First-principles data

According to HSE06+SOC, Ge/AlP0.6875Sb0.3125 on Ge(110) has a valence band step from AlP0.6875Sb0.3125 to Ge of 0.870 eV, a calculated bandgap of Ge of 0.716 eV and a calculated bandgap of AlP0.6875Sb0.3125 of 1.405 eV. At the a dielectric-dependent hybrid+SOC level, the junction between β-Al1.25Ga0.75O3 and β-Ga2O3 on β-Al0.75Ga1.25O3(001) (remark: this method failed a lab check: barrier for holes) shows a valence band step from β-Ga2O3 to β-Al1.25Ga0.75O3 of -0.194 eV. At the a dielectric-dependent hybrid+SOC level, the junction between K0.5Ag0.5NbO3 and Sr0.5Pb0.5Ti0.25Ge0.75O3 on SrTiO3(001) shows a valence band step from Sr0.5Pb0.5Ti0.25Ge0.75O3 to K0.5Ag0.5NbO3 of -0.358 eV, a calculated bandgap of K0.5Ag0.5NbO3 of 2.588 eV and a calculated bandgap of Sr0.5Pb0.5Ti0.25Ge0.75O3 of 3.180 eV. According to a dielectric-dependent hybrid+SOC, β-Al0.75Ga1.25O3/β-Al1.25Ga0.75O3 on β-Al0.25Ga1.75O3(001) (remark: this method failed a lab check: barrier for holes) has a valence band step from β-Al1.25Ga0.75O3 to β-Al0.75Ga1.25O3 of 0.136 eV. At the HSE06+SOC level, Al0.125Ga0.875N/In0.0625Ga0.9375N on GaN(0001) (remark: this method failed a lab check: barrier for holes) shows a valence band step from In0.0625Ga0.9375N to Al0.125Ga0.875N of -0.188 eV. According to a dielectric-dependent hybrid+SOC, the junction between KTa0.25Nb0.75O3 and KTa0.5Sb0.5O3 on KTa0.5Sb0.5O3(001) has a valence band step from KTa0.5Sb0.5O3 to KTa0.25Nb0.75O3 of 0.497 eV, a calculated bandgap of KTa0.25Nb0.75O3 of 3.042 eV and a calculated bandgap of KTa0.5Sb0.5O3 of 5.050 eV. According to HSE06+SOC, the junction between Hg0.125Zn0.875Se and Ge on Ge(110) has a valence band step from Ge to Hg0.125Zn0.875Se of -1.248 eV, a calculated bandgap of Hg0.125Zn0.875Se of 1.851 eV and a calculated bandgap of Ge of 0.716 eV. According to a dielectric-dependent hybrid+SOC, the junction between β-Al0.75In0.5Ga0.75O3 and β-Al0.25Ga1.75O3 on β-Al0.25Ga1.75O3(010) (remark: this method failed a lab check: barrier for holes) has a valence band step from β-Al0.25Ga1.75O3 to β-Al0.75In0.5Ga0.75O3 of 0.050 eV. According to a dielectric-dependent hybrid+SOC, the junction between LaScO3 and Ba0.5Pb0.5TiO3 on Ba0.5Pb0.5TiO3(001) has a valence band step from Ba0.5Pb0.5TiO3 to LaScO3 of -0.783 eV, a calculated bandgap of LaScO3 of 6.208 eV and a calculated bandgap of Ba0.5Pb0.5TiO3 of 2.553 eV. At the a dielectric-dependent hybrid+SOC level, the junction between β-In0.25Ga1.75O3 and β-AlIn0.5Ga0.5O3 on β-In0.25Ga1.75O3(010) (remark: this method failed a lab check: barrier for holes) shows a valence band step from β-AlIn0.5Ga0.5O3 to β-In0.25Ga1.75O3 of 0.026 eV. According to HSE06+SOC, the junction between AlN and Al0.5625Ga0.4375N on AlN(10−10) (remark: this method failed a lab check: barrier for holes) has a valence band step from Al0.5625Ga0.4375N to AlN of -0.409 eV. At the a dielectric-dependent hybrid+SOC level, the junction between YInO3 and LaGa0.75Sc0.25O3 on YInO3(001) shows a valence band step from LaGa0.75Sc0.25O3 to YInO3 of 0.136 eV, a calculated bandgap of YInO3 of 4.797 eV and a calculated bandgap of LaGa0.75Sc0.25O3 of 6.259 eV. At the HSE06+SOC level, the junction between In0.0625Al0.9375N and Al0.5Ga0.5N on AlN(0001) (remark: this method failed a lab check: barrier for holes) shows a valence band step from Al0.5Ga0.5N to In0.0625Al0.9375N of -0.262 eV. According to HSE06+SOC, the junction between Al0.3125Ga0.6875N and In0.125Al0.875N on AlN(0001) (remark: this method failed a lab check: barrier for holes) has a valence band step from In0.125Al0.875N to Al0.3125Ga0.6875N of 0.274 eV. At the HSE06+SOC level, the junction between Ge0.875Sn0.125 and In0.3125Al0.6875P on Ge(110) shows a valence band step from In0.3125Al0.6875P to Ge0.875Sn0.125 of 1.674 eV, a calculated bandgap of Ge0.875Sn0.125 of 0.266 eV and a calculated bandgap of In0.3125Al0.6875P of 2.173 eV. According to a dielectric-dependent hybrid+SOC, the junction between Ba0.5Sr0.5Zr0.5Sn0.5O3 and Ba0.5Pb0.5Zr0.5Hf0.5O3 on Ba0.5Pb0.5Zr0.5Hf0.5O3(001) has a valence band step from Ba0.5Pb0.5Zr0.5Hf0.5O3 to Ba0.5Sr0.5Zr0.5Sn0.5O3 of -0.867 eV, a calculated bandgap of Ba0.5Sr0.5Zr0.5Sn0.5O3 of 6.456 eV and a calculated bandgap of Ba0.5Pb0.5Zr0.5Hf0.5O3 of 4.440 eV.